| Compound | Case | Method | Remark | Valence band edge vs. the vacuum level above the top surface (at 0.23 of the way along Γ→K) [eV] | Fraction of the VBM state localized on layer 1 from the bottom [%] | Fraction of the VBM state localized on layer 2 from the bottom [%] | Lowest conduction-band energy referred to the vacuum above (at 0.50 of the way from the zone centre to M) [eV] | CBM weight on layer 1 from the bottom [%] | CBM weight on layer 2 from the bottom [%] |
|---|---|---|---|---|---|---|---|---|---|
| bilayer with PtS₂ below and PtSSe above, AbC BaC stacking, PtSSe layered Se-Pt-S from the bottom | sites lettered from the bottom, anions in capitals, strained to a common lattice | r2SCAN+rVV10 | not checked against measurements | -6.556 | 22 | 78 | -5.376 | 81 | 19 |